DFT results

| Compound | Space group | Theory | Result |
|---|---|---|---|
| hexagonal SrFe6Ge6 | P6/mmm, no. 191 | r²SCAN | field gradient Vzz (Sr) -0.56 ×10²¹ V/m²; field gradient's asymmetry (Sr) 0.00; quadrupole coupling size (Sr) 4.14 MHz; highest NQR line (Sr) 0.690 MHz; field gradient Vzz (Fe) -2.85 ×10²¹ V/m²; field gradient's asymmetry (Fe) 0.95 |
| tetragonal Ti2CoB2 | P4/mbm, no. 127 | r²SCAN | field gradient Vzz (Ti) -2.96 ×10²¹ V/m²; field gradient's asymmetry (Ti) 0.73; quadrupole coupling size (Ti) 17.7 MHz; highest NQR line (Ti) 3.57 MHz; field gradient Vzz (Co) 3.61 ×10²¹ V/m²; field gradient's asymmetry (Co) 0.00 |
| triclinic C12H15ClN4O3 | P-1, no. 2 | r²SCAN+rVV10 | field gradient Vzz (Cl) -2.85 ×10²¹ V/m²; field gradient's asymmetry (Cl) 0.40; quadrupole coupling size (Cl) 5.63 MHz; highest NQR line (Cl) 2.89 MHz |
| orthorhombic Ta2WGe6 | C222, no. 21 | r²SCAN | field gradient Vzz (Ta) 4.60 ×10²¹ V/m²; field gradient's asymmetry (Ta) 0.47; quadrupole coupling size (Ta) 353 MHz; highest NQR line (Ta) 73.9 MHz; field gradient Vzz (W) 5.09 ×10²¹ V/m²; field gradient's asymmetry (W) 0.10 |